Calculated properties

We ran BEEF-vdW on rev-vdW-DF2 geometries on an ordered monolayer of the phosphonic acid C6H6F9O3P (R-PO(OH)2 → RPO3H* + ½ H2, R = 1H,1H,2H,2H-perfluorohexyl) on bare Al(111) (3.63 molecules per nm², 1 per cell) (remark: not checked against measurements; a thicker slab binds a little more weakly) and found that its ΔE$_{rxn}$ per molecule (vs uncoated surface + gas, negative if favourable) is -2.76 eV.
When a Cl atom (in Cl3Ti; bonded to Ti; Cl-Ti 2.17 Å) of the adsorbed product of the step TiCl4 → TiCl3* + Cl* on bare (100)-oriented germanium surface with asymmetric dimers in a primitive (2×2) pattern (θ = 0.78 nm⁻²) is calculated with r2SCAN on r2SCAN+rVV10 geometries (remark: the product may have lower forms; less sure, as electrons probably drifted into a level that the hole pulls down), the QTAIM charge of Cl in the presence of the core hole, including the hole's charge is 0.09 e and the adsorbate Bader electron gain in the core-hole state (overstates charge transfer) is 0.48.
We ran r2SCAN+rVV10 on non-polar orthorhombic HfO$_{2}$ (space group Pbcn) co-doped with 6.25 cat.% Ba and 6.25 cat.% Mo (relaxed lattice parameters and positions (zero stress), one Hf$_{28}$Ba$_{2}$Mo$_{2}$O$_{64}$ SQS, no configurational averaging) (remark: not checked against measurements) and found that its calculated band gap (counting any defect levels) is 2.4 eV.
When dissociation of adsorbed Al(CH$_{3}$)$_{2}$Cl into Al(CH$_{3}$)$_{2}$* and Cl* on the Al/Rh-terminated (110) surface of RhAl at a Cl precoverage of 5.9 nm⁻² (lateral cell area: 1.01 nm²) is calculated with harmonic transition-state theory on r2SCAN+rVV10//rev-vdW-DF2 (remark: the same calculation in rev-vdW-DF2 missed its lab check on clean surfaces' barriers; only an estimate, as no saddle converged; may be too fast, as any rise to the separated fragments isn't counted), the common logarithm of the reaction probability per surface collision from the gas phase at 300 °C, layer blocking not included is -3.1.
When the gas-phase ligand exchange MgCp2 + AlCl3 → MgCpCl + AlCpCl2 is calculated with collision-limit rate theory on ωB97M-V//ωB97X-D3(BJ) (remark: not checked against measurements; no saddle was found, and the real rate may be far lower; the pair may be trapped as a complex), the log10 of the upper-bound bimolecular rate constant in cm³/(molecule·s) at 100 °C (high-pressure limit) is -9.7, the log10 of the upper-bound bimolecular rate constant in cm³/(molecule·s) at 200 °C (high-pressure limit) is -9.6, the log10 of the upper-bound bimolecular rate constant in cm³/(molecule·s) at 300 °C (high-pressure limit) is -9.6 and the log10 of the upper-bound bimolecular rate constant in cm³/(molecule·s) at 400 °C (high-pressure limit) is -9.5.
We ran HSE06 (partly with r2SCAN force constants) + T-matrix and Boltzmann transport on nitrogen incorporated on the oxygen sublattice in zinc oxide (ZnO) (charge q = 0, spin moment 1 μ$_{B}$, n$_{def}$ = 1×10²⁰ cm⁻³, orientationally averaged) (remark: the same calculation in r2SCAN missed its lab check; leaves out scattering by the defect's spin or reorientation; the change in the bonds probably reaches beyond the atoms calculated) and found that its phonon thermal conductivity at 300 K with the defect's mass mismatch but unchanged force constants is 54.1 W/(m K) and its lattice thermal conductivity κ$_{L}$ at 300 K including only the force-constant perturbation of the defect is 36.7 W/(m K).
We ran DFT-r2SCAN on As substituting for Si at the metastable form of the coincidence interface of tetragonal MoSi$_{2}$(110) with O-terminated α-quartz SiO$_{2}$(0001) (substituting at the Si site of greatest compression, areal density one solute per 1.59 nm², 9:7 cell matching, rotation angle 19°, SiO$_{2}$ in-plane strains of 4.4% and 4%) (remark: not checked against measurements; an idealized interface, with no sites tried inside the SiO2; the partner has distorted; the clean interface may be only metastable; may not be fully relaxed; the host has moments that may be an artifact) and found that its segregation energy from substitutional solution in the MoSi$_{2}$ bulk (negative when the solute is bound) is 1.45 eV.
We ran RPBE//rev-vdW-DF2 on the reaction Mo(PhEt)2* → Mo(PhEt)* + PhEt* on Mo(110) precovered with 4.6 NH per nm² (1.75 nm² cell, PhEt: ethylbenzene) (remark: the path may rise further; only an estimate, as no saddle converged; the reactant is unbound in this method, so this means little) and found that its reaction barrier measured from the adsorbed reactant is 1.32 eV.